compound; symmetry; system; theory; remark; result
bare Co(0001) slab; -; "N atom (bonded to 3 C; one of 2 alike) of intact adsorbed 1,3-dimethylimidazol-2-ylidene, adsorbed at an areal density of 1.19/nm²"; PBEsol ΔSCF on r2SCAN+rVV10 geometries; "not checked against measurements; the hole is probably overscreened in this small cell"; core-level N 1s binding-energy shift (relative to N bonded to 3 C in gaseous IMe, after adding the adsorbate-free surface's work function) -0.19 eV
α-aluminum(III) oxide; -; platinum at an interstitial site (Ptᵢ), at the global minimum of its migration energy profile; hybrid DFT (HSE06); "depends on the cell's size; a rival form or path lies close; not checked against measurements"; relaxation volume in charge state 0 24.7 Å^3
2H-aluminium nitride; -; hafnium-magnesium pair (Hf_Al–Mg_Al), q = -1, S = 1/2, approximate Cs symmetry; PBEsol on HSE06 geometries; -; "summed spin population Σρ(Al) 0.39 electrons; summed spin population Σρ(Hf) 0.26 electrons; summed spin population Σρ(Mg) 0.00 electrons; summed spin population Σρ(N) 0.35 electrons"
cubic Au (gold); Fm3̄m, #225; chlorine interstitial migration; r2SCAN+rVV10 on rescaled r2SCAN geometries; "not checked against measurements; the small cell strains the interstitial, raising its energy; the small cell strains the saddle, raising its energy; the barrier differs much at the rougher settings that chose the path"; "E_m (3D diffusion, without ZPE) 0.37 eV; ZPE-corrected 3D migration barrier (ZPE from r2SCAN) 0.35 eV"
4H-carborundum; -; phosphorus-oxygen pair (P_Si–Oᵢ), 4H polytype, charge -1, Cs symmetry, local vibrational mode: the 3rd highest of 5, in a phonon gap; RPBE at r2SCAN's lattice; its lab check passed, but had no case like this; harmonic frequency 655 cm⁻¹
monoclinic InGaZnO₄ (indium gallium zinc oxide); P2/m, #10; nitrogen-tungsten pair (N_O–W_In), Ga and Zn ordered in rows, charge +1, spin 1/2, on the In site with 6 O at a mean 2.19 Å and the O site with 1 Ga and 3 In at a mean 2.15 Å, about Cs symmetry, nucleus: In with 6 O at 2.15 to 2.23 Å, 3.32 Å from the atom with the most spin, mean of 2 alike; hybrid DFT (HSE06); "sensitive to the k-mesh; the isotropic part lacks core polarization"; "isotropic hyperfine coupling constant a_iso for ¹¹⁵In 527 MHz; axial hyperfine parameter b for indium-115 (with A∥ = a + 2b) 6.40 MHz"
initially clean ZrN(100) with 1.2 nm⁻² N exchanged for O; -; removal of one surface atom as Zr(g), 0.84 nm^2 surface supercell; RPBE//r2SCAN+rVV10; "not checked against measurements; an upper bound"; ΔE_removal at the most favorable site found, with any ligands drawn from the surface 7.35 eV
α-cristobalite SiO₂(101) with a single-silanol density of 4.9 nm⁻²; -; "band of the O-H stretch of weakly hydrogen-bonded OH bonded to Si (the higher in wavenumber of 2 such; 2 modes per cell) at the reacting site before the step O-H* + Si(nPr)Cl3 → O-Si(nPr)Cl2* + HCl, supercell cross-section 1.6 nm²"; rev-vdW-DF2; -; average length of the stretching bonds 0.976 Å
amorphous Ga-Zn mixed oxide with a molar Ga-to-Zn ratio of 2:1; -; "Ga atom (bonded to 4 O; 3.96 Å from the defect) at interstitial H (charge -1; as H on metal; nearest metals Ga at 1.6 Å, Zn at 1.9 Å, Ga at 3.0 Å, Ga at 3.3 Å and Ga at 3.6 Å)"; LAK on r2SCAN geometries; "such values missed their lab check; a learned potential made the glass; usually not the lowest form at this charge; includes a lasting rearrangement of the glass"; ⁷¹Ga quadrupolar coupling constant C_Q 11.7 MHz
reaction Si3H8* → SiH3SiH2* + SiH3* on Ni/Si-terminated NiSi(111) precovered with 1.9 Me-amd per nm²; -; 1.54 nm² cell, Me-amd: N,N'-dimethylacetamidinate; RPBE//rev-vdW-DF2; "the layer rearranges into a higher form than its reference, and a lower one may exist; an adsorbed state may be short-lived; it may split as it lands; the search may have missed a lower arrangement of the layer; the barrier may be far too high, as the top wasn't joined to the reactant; no saddle, as the path falls straight to the products; the reactant is unbound in this method, so this means little"; forward barrier on the proposed reaction coordinate, measured from the adsorbed reactant 0.90 eV
unfunctionalized NiAl(110); -; ordered monolayer of the thiol C12H10S (R-SH → RS* + ½ H2, R = biphenyl-4-yl), 4.33 molecules/nm², 2 per cell; r2SCAN+rVV10 on rev-vdW-DF2 geometries; not checked against measurements; "average reaction energy per adsorbate (uncoated surface and gas as reference, negative = favourable) -2.00 eV; bare-substrate work function 4.86 eV"
hydroxylated monoclinic HfO2(-111), with 2.3 terminal OH and 2.3 bridging OH per nm²; -; band of the O-H stretch of hydrogen-bonded OH bonded to two Hf (one mode per cell) at the reacting site before the step O-H* + AlEt3 → O-AlEt2* + C2H6, 1.3 nm² cell; r2SCAN+rVV10; "such values missed their lab check in r2SCAN+rVV10; rough for a hydrogen-bonded group"; fundamental frequency in the Morse oscillator model 2816 cm⁻¹
elementary step CF₃C(O)₂CHC(CF₃)O* + * → CHC(CF₃)O* + CF₃C(O)O* on Rh(100); -; -; r2SCAN+rVV10//rev-vdW-DF2; the same calculation in rev-vdW-DF2 missed its lab check; barrier height from the adsorbed reactant to the transition state 0.67 eV
one Hf atom on suspended single-layer h-BN with a 21.8° tilt GB made of 5-7 rings, N-N bonded; -; -; RPBE on r2SCAN+rVV10 geometries; the same calculation in r2SCAN+rVV10 missed its lab check; "binding energy at the most stable site, relative to the free atom (positive = bound) 4.48 eV; relative energy of the deepest site (zero: adatom on pristine sheet) -4.36 eV"
cubic Al₃Sc (scandium trialuminide); Pm3̄m, #221; L1₂, sheared along [100] on (001), normal and other shear stresses relaxed; DFT (r2SCAN); -; "Cauchy shear stress τ under 1.4% shear deformation 1.21 GPa; Cauchy shear stress τ under 3.5% shear deformation 2.94 GPa; Cauchy shear stress τ under 7% shear deformation 5.51 GPa; Cauchy shear stress τ under 10.5% shear deformation 7.70 GPa; Cauchy shear stress τ under 14% shear deformation 8.76 GPa; Cauchy shear stress τ under 17.5% shear deformation 9.55 GPa"
H_i near the interfaces of the HfO₂/SiO₂/Si(110) stack; -; d = 6.5 Å into Si from interface 1, upper SiO₂/Si(110) face, 2-fold Si coordination for q = +1, 1-fold for q = -1; hybrid DFT (HSE06); "one site in one model; shallow levels aren't counted"; "energetically favored charge state with E_F at the VBM of silicon 1 e; defect charge state with the Fermi level at the Si conduction band edge -1 e"
bulk ZrF4; C2/c; etch reaction ZrF4(s) + PEt3(g) → ZrF4(PEt3)(g); HSE06-D3(BJ)//r2SCAN+rVV10; only r2SCAN+rVV10 has a lab check's verdict; net reaction energy per atom removed 1.31 eV
monoclinic zirconium(IV) oxide; -; scandium-hydrogen pair (Sc_Zr–Hᵢ), charge -1, spin 1/2, about C1 symmetry, nucleus: H with 1 O at 0.98 Å and 1 Sc at 2.27 Å, part of the defect, 2.6 Å from the atom with the most spin; PBEsol on HSE06 geometries; this charge is never the stable one; "¹H isotropic hyperfine coupling constant -1.14 MHz; ¹H anisotropic hyperfine constant b (A∥ = a + 2b) -2.70 MHz; Voronoi spin population of the atom 0.051 electrons"
cubic gallium monoarsenide; -; magnesium-silicon pair (Mg_Ga–Si_Ga), charge 0, Cs symmetry, local vibrational mode: the 2nd highest of 6; HSE06 at r2SCAN's lattice; -; vibrational wavenumber in the harmonic approximation using a cell with 64 sites and a single k point 385 cm⁻¹
gas-phase abstraction Rh(EtCp)(cod) + H → Rh(cyclo[C(CH2CH2)CHCHCHCH])(cod) + H2; -; cod: 1,5-cyclooctadiene; transition-state theory with Eckart tunneling on r2SCAN-D4//ωB97X-D3(BJ); not checked against measurements; "base-10 logarithm of the limiting high-pressure rate constant k_∞ in cm³ molecule⁻¹ s⁻¹ at 100 °C -12.1; base-10 logarithm of the limiting high-pressure rate constant k_∞ in cm³ molecule⁻¹ s⁻¹ at 200 °C -11.8; base-10 logarithm of the limiting high-pressure rate constant k_∞ in cm³ molecule⁻¹ s⁻¹ at 300 °C -11.6; base-10 logarithm of the limiting high-pressure rate constant k_∞ in cm³ molecule⁻¹ s⁻¹ at 400 °C -11.5"
a-In–Ga–Zn–O with cation ratio In:Ga:Zn = 2:1:2; -; O atom (bonded to 2 In and 2 Ga at 1.98 to 2.33 Å), quenched structure 6, no defects; r2SCAN with semicore states; "such values missed their lab check; a learned potential made the glass"; C_Q (e²qQ/h) of ¹⁷O 1.81 MHz
Ru self-diffusion along the coincidence interface of Ru(0001) with bcc Ta(110); -; 6:5 coincidence cell, rotation angle 19.5°, Ta strained by 0.2% and -1.8%; RPBE; "the same calculation in r2SCAN missed its lab check; an idealized interface; metastable, as the host can rebuild around the defect"; vacancy formation energy E_v^f (Ru) 1.86 eV
clean Si-Co-Si trilayer-terminated CoSi₂(111); -; Ni atom (bonded to 6 C, and to Si and Co of the surface) of intact adsorbed NiCp2, adsorbed at an areal density of 0.91/nm²; r2SCAN ΔSCF on r2SCAN+rVV10 geometries; "not checked against measurements; partly dissociated, with a bond stretched by over 18%; less sure for a transition metal in a compound"; "work-function-corrected Ni 2p3/2 binding energy shift vs. Ni with 4 bonded C neighbours in Ni(CO)₄ vapour (Φ of the adsorbate-free surface added) -3.58 eV; initial-state Ni 2p3/2 binding energy shift (vs. Ni bound to 4 C in gaseous Ni(CO)₄, work function of the adsorbate-free surface added) -0.70 eV; final-state (FS) term of the Ni 2p3/2 CLS (ref. Ni bound to 4 C in Ni(CO)₄ gas, adsorbate-free surface WF added) -2.88 eV"
reaction AlH3(N(CH3)3)* → AlH3* + N(CH3)3* on Al/Cu-terminated θ-CuAl2(101); -; -; harmonic transition-state theory on rev-vdW-DF2; "this method missed its lab check on barriers; a bond is so stretched that an adsorbate may be little more than its pieces; the barrier may be far too high, as the path may not begin at the reactant's lowest pose; it probably has a faster way to split"; "log10(k_f/s⁻¹) at 200 °C 7.0; log10(k_f/s⁻¹) at 300 °C 8.2; log10(k_f/s⁻¹) at 400 °C 9.0"
reaction Ti(N(CH3)2)4* → Ti(CH3NCH2)(N(CH3)2)3* + H* on Si-terminated C54-TiSi2(111) precovered with 7.7 CH3 per nm²; -; cell cross-section 1.82 nm^2; optB88-vdW//rev-vdW-DF2; "the same calculation in rev-vdW-DF2 missed its lab check on clean surfaces' barriers; the surface itself rearranges"; "barrier height from the adsorbed reactant to the transition state 1.73 eV; apparent activation barrier, referenced to the gas-phase reactant 0.92 eV"
Si0.5Ge0.5(100), with OH on each dimer's Si and H on its Ge, on alternate sides of the row; -; band of the Ge-H stretch of GeH bonded to three Si (one mode per cell) at the reacting site after the step O-H* + MoO2Cl2 → O-MoO2Cl* + HCl, 1.2 nm² cell; DFT (PBEsol); "not checked against measurements; one random arrangement of the alloy; the product may have lower forms"; absolute IR intensity A per cell (E-field perpendicular to the surface) 13 km/mol
gaseous GeMe3(NC4H8); -; name: trimethyl(pyrrolidino)germane; binary-encounter-Bethe (BEB) theory on Hartree-Fock orbitals with an ωB97M-V threshold; this method missed its lab check; maximum total EI cross section 24.3 Å²
the reaction SiH3Cl* → SiH3* + Cl* on Si-terminated tetragonal MoSi2(112) precovered with 5.6 I per nm²; -; 1.24 nm² cell; optB88-vdW//rev-vdW-DF2; "not checked against measurements; the surface itself rearranges; the search may have missed a lower arrangement of the layer"; reaction energy with each species adsorbed separately 0.28 eV
O vacancy with 2 neighboring O replaced by 2 N, near the a-ZrO₂/a-Al₂O₃ interface; -; 0.1 Å from interface 1 on the amorphous Al₂O₃ side; DFT (r2SCAN); "one site in one model; involves a charge at which two N have bonded as N2 or its anion; a nearby site is lower; a lower state of another sort isn't counted; includes a wider rearrangement of the stack; the same calculation in HSE06 missed its lab check"; "thermodynamic transition level ε(+5/+3) relative to the valence band maximum of amorphous ZrO₂ 1.45 eV; thermodynamic transition level ε(+4/+3) relative to the valence band maximum of amorphous ZrO₂ 1.43 eV; thermodynamic transition level ε(+3/+2) relative to the valence band maximum of amorphous ZrO₂ 1.60 eV"
Mg-for-Mo substitution in a freestanding 2H-phase MoSe₂ monolayer; -; -; rev-vdW-DF2; such values missed their lab check; "(-1/-2) level relative to the valence band maximum 1.67 eV; (-1/-2) level's depth below the conduction band minimum -0.18 eV; CTL (-1/-2) w.r.t. vacuum -3.86 eV"
heavily N-doped Si₃Ge (P-4m2) with 3.12% substitution on the Ge sublattice (3.8×10²⁰ cm⁻³); -; ordered alloy host, neutral dopants in a periodic supercell, lattice fixed at undoped r2SCAN values, C_s site, without spin-orbit coupling; LAK on r2SCAN geometries; "not checked against measurements; another form is close in energy, and other methods may prefer it"; conduction valley energy at k = 0.33·Z (from Γ) relative to the CBM in the undoped host 0.156 eV
zinc-blende gallium monophosphide; -; tellurium-vacancy pair (Te_P–V_Ga), charge +1, spin 3/2, about C3v symmetry, nucleus: P with 4 Ga at 2.36 Å, 3.79 Å from the atom with the most spin, mean of 6 alike; r2SCAN on HSE06 geometries; the ground state is unsure; Voronoi spin population of the atom 0.048 electrons